Calculations on Pt4Y5 (C2/m, No. 12) with MACE-MPA-0 (machine-learned potential) yield a V/N of 25 Å³ per atom.